compound	symmetry	system	functional	result
FPtSe$_2$	P-1	temperature: 300 K	r2SCAN+rVV10	median group velocity of heat-carrying phonons along the direction of highest thermal conductivity 2.0 km s⁻¹; median relaxation time τ of the heat carriers in the direction of maximum thermal conductivity 12 ps
Hf$_2$S$_3$Se	P-3m1	temperature: 600 K	r2SCAN+rVV10	median speed of heat-carrying phonons along the lowest-κ direction 1.4 km s⁻¹; median τ$_{ph}$ (heat carriers, lowest-κ direction) 40 ps
Co$_3$O$_6$Y	C2/m	temperature: 300 K	r2SCAN+U	median group velocity of heat-carrying phonons along the direction of highest thermal conductivity 3.4 km s⁻¹; median relaxation time τ of the heat carriers in the direction of maximum thermal conductivity 9.3 ps
KMgP	P4/nmm	temperature: 600 K	DFT (r2SCAN)	median group velocity of heat-carrying phonons along the direction of highest thermal conductivity 2.2 km s⁻¹; median relaxation time τ of the heat carriers in the direction of maximum thermal conductivity 2.9 ps
CsTbCdSe3	Cmcm	at 600 K	r2SCAN+rVV10	median speed of heat-carrying phonons along the lowest-κ direction 0.84 km s⁻¹; median τ$_{ph}$ (heat carriers, lowest-κ direction) 6.1 ps
AgF$_5$Si	C2/c	temperature: 300 K	DFT (r2SCAN)	median speed of heat-carrying phonons along the lowest-κ direction 1.5 km s⁻¹; median τ$_{ph}$ (heat carriers, lowest-κ direction) 2.3 ps
LaYS3	P21/m	at 600 K	DFT (r2SCAN)	median group velocity of heat-carrying phonons along the direction of highest thermal conductivity 1.6 km s⁻¹; median relaxation time τ of the heat carriers in the direction of maximum thermal conductivity 2.2 ps
N$_2$S$_3$Sm$_4$	C2/m	temperature: 300 K	DFT (r2SCAN)	median group velocity of heat-carrying phonons along the direction of highest thermal conductivity 1.8 km s⁻¹; median relaxation time τ of the heat carriers in the direction of maximum thermal conductivity 17 ps
Zr2InN	P63/mmc	at 600 K	DFT (r2SCAN)	median speed of heat-carrying phonons along the lowest-κ direction 2.6 km s⁻¹; median τ$_{ph}$ (heat carriers, lowest-κ direction) 12 ps
Rb2MnS2	Ibam	at 300 K	r2SCAN+rVV10	median speed of heat-carrying phonons along the lowest-κ direction 1.2 km s⁻¹; median τ$_{ph}$ (heat carriers, lowest-κ direction) 11 ps
MgO$_2$Sr	Pnma	temperature: 300 K	DFT (r2SCAN)	median group velocity of heat-carrying phonons along the direction of highest thermal conductivity 2.5 km s⁻¹; median relaxation time τ of the heat carriers in the direction of maximum thermal conductivity 3.8 ps
Ru$_3$W	P-6m2	temperature: 300 K	DFT (r2SCAN)	median group velocity of heat-carrying phonons along the direction of highest thermal conductivity 1.7 km s⁻¹; median relaxation time τ of the heat carriers in the direction of maximum thermal conductivity 12 ps
AlGeSe$_3$	P-31m	temperature: 300 K	r2SCAN+rVV10	median group velocity of heat-carrying phonons along the direction of highest thermal conductivity 2.5 km s⁻¹; median relaxation time τ of the heat carriers in the direction of maximum thermal conductivity 19 ps
FIrSe$_2$	R3m	temperature: 300 K	r2SCAN+rVV10	median group velocity of heat-carrying phonons along the direction of highest thermal conductivity 2.3 km s⁻¹; median relaxation time τ of the heat carriers in the direction of maximum thermal conductivity 20 ps
Bi$_2$BrEuO$_4$	P4/mmm	temperature: 300 K	DFT (r2SCAN)	median speed of heat-carrying phonons along the lowest-κ direction 1.6 km s⁻¹; median τ$_{ph}$ (heat carriers, lowest-κ direction) 56 ps
Cs4Ga2Se5	P-1	at 300 K	r2SCAN+rVV10	median speed of heat-carrying phonons along the lowest-κ direction 0.76 km s⁻¹; median τ$_{ph}$ (heat carriers, lowest-κ direction) 7.7 ps
Al$_3$AsSe$_3$	Cm	temperature: 300 K	r2SCAN+rVV10	median group velocity of heat-carrying phonons along the direction of highest thermal conductivity 1.7 km s⁻¹; median relaxation time τ of the heat carriers in the direction of maximum thermal conductivity 21 ps
Cr$_2$O$_8$Pt	C2/m	temperature: 300 K	r2SCAN+rVV10	median speed of heat-carrying phonons along the lowest-κ direction 1.3 km s⁻¹; median τ$_{ph}$ (heat carriers, lowest-κ direction) 10 ps
cupric oxide (CuO)	I4/m	temperature: 300 K	DFT (r2SCAN)	median speed of heat-carrying phonons along the lowest-κ direction 2.3 km s⁻¹; median τ$_{ph}$ (heat carriers, lowest-κ direction) 53 ps
MnPSe3	R-3	at 300 K	r2SCAN+rVV10	median speed of heat-carrying phonons along the lowest-κ direction 1.4 km s⁻¹; median τ$_{ph}$ (heat carriers, lowest-κ direction) 36 ps
tetragonal lanthanum oxychloride	-	temperature: 600 K	DFT (r2SCAN)	median speed of heat-carrying phonons along the lowest-κ direction 1.6 km s⁻¹; median τ$_{ph}$ (heat carriers, lowest-κ direction) 4.6 ps
K$_2$MgS$_6$Sn$_2$	C2/m	temperature: 600 K	r2SCAN+rVV10	median speed of heat-carrying phonons along the lowest-κ direction 1.7 km s⁻¹; median τ$_{ph}$ (heat carriers, lowest-κ direction) 4.5 ps
Ba$_2$BiInS$_5$	Cmc2$_1$	temperature: 600 K	r2SCAN+rVV10	median group velocity of heat-carrying phonons along the direction of highest thermal conductivity 1.4 km s⁻¹; median relaxation time τ of the heat carriers in the direction of maximum thermal conductivity 4.0 ps
CaNbO$_6$Sb	P-31c	temperature: 300 K	DFT (r2SCAN)	median speed of heat-carrying phonons along the lowest-κ direction 1.9 km s⁻¹; median τ$_{ph}$ (heat carriers, lowest-κ direction) 14 ps